Ba2SrSc (F-43m); DFT (r2SCAN); mass per unit volume 3.572 g/cm^3; mean nearest-neighbour distance 3.947 angstrom; a-axis lattice constant 9.115 angstrom; mean distance d_avg of the 8 nearest atoms from the Sc site 3.947 angstrom
PdCu2Sn4 (R-3m); DFT (r2SCAN); mass per unit volume 8.243 g/cm^3; mean nearest-neighbour distance 2.675 angstrom; a-axis lattice constant 4.277 angstrom; unit-cell parameter c 27.02 angstrom; mean distance d_avg of the 8 nearest atoms from the Pd site 2.736 angstrom